Simulation summary

| Formula | Case | Theory | Remark | Core-level Ta 4f7/2 binding-energy shift (relative to the substrate's own line) [eV] |
|---|---|---|---|---|
| clean, distorted cubic TaN(100) surface | surface Ta atom (bonded to 5 N, and to 2 F and W of the adsorbate; level with the adsorbate-free surface's top heavy atom) beside intact adsorbed WF6, 0.65 nm⁻² coverage | PBEsol ΔSCF on r²SCAN+rVV10 geometries | its lab check passed, but had no case like this; the thin slab distorts; the surface is metastable, as it has a lower form; a lower magnetic state wasn't used; the slab is probably too thin, so it may be 0.4 eV off; a bond of the surface opens | 0.00 |